First-principles data

Calculations on tetragonal HfBa₂O₄ (#139) with HSE06 hybrid DFT yield a phonon thermal conductivity along a at 300 K from the BTE with HSE06 force constants of 4.13 W/(m K), a lattice contribution to the thermal conductivity along b at 300 K (Boltzmann transport, HSE06 hybrid functional) of 4.13 W/(m K), a lattice thermal conductivity along the c axis at 300 K (BTE, HSE06) of 3.05 W/(m K), a Λ50 at 300 K (phonon BTE, HSE06) of 17.2 nm, a HSE06-BTE average κ_lat at 300 K with no isotope scattering of 3.77 W/(m K) and a relative weight of the four-phonon channel in the scattering of phonons that carry heat, from HSE06-based Boltzmann transport at 300 K of 19.3 %.

Calculations on LiBa2Al(CN2)4 (P212121) with r²SCAN+rVV10 yield a mass density of 3.29 g/cm³, an energy relative to competing phases of -10 meV/atom and a cohesion energy of 5.79 eV atom⁻¹.

Calculations on tetragonal Co₄Mn₃Ge (#139) with r2SCAN meta-GGA yield a compression modulus of 136 GPa.

Calculations on tetragonal Ga₄GeSb₂Se (#82) with r2SCAN meta-GGA yield a DOS effective mass of electrons mde of 0.06 m_0, a hole density-of-states effective mass of 0.90 m_0, a minimum CB to CB+1 separation ΔE_min around the CBM of 0.81 eV, a m*e along the lightest axis of 0.06 m_0, an electron effective mass in the heaviest direction of 0.08 m_0 and a splitting between the spin-up and spin-down conduction band minima of 0.00 eV.

Calculations on tetragonal Cu₄YSi₂ (#136) with r2SCAN meta-GGA yield a shear modulus of 56 GPa and a Young's modulus E of 147 GPa.

Calculations on Ca3NiMnO6 (R-3c) with r2SCAN meta-GGA yield a compression modulus of 136 GPa.

Calculations on the (010) face of orthorhombic ZnY₄Te₃ (#65) with r²SCAN+rVV10 yield a surface formation energy of 0.74 J m-2.

With r²SCAN+rVV10, we obtain for the (001) surface of Au2TeS2 (C2/m) (remark: perhaps lowered by a distortion) a surface formation energy of 0.35 J m-2.

Calculations on CaAgGe2 (Pnma) with r²SCAN, from the Fermi surface yield a mean intraband plasma frequency of 3.32 eV.

Calculations on SrRh4Sb2 (I4/mcm) with r²SCAN+rVV10, from the Fermi surface yield a mean intraband plasma frequency of 2.29 eV.

Calculations on orthorhombic VTi₂O₄ (#74) with r2SCAN meta-GGA yield an E_f of -2.84 eV atom⁻¹.

Calculations on SnTe2 (P-3m1) with r²SCAN, with independent particles yield a thin-film extinction coefficient (k) at λ = 365 nm of 2.88 and a film refractive index at 365 nm of 1.61.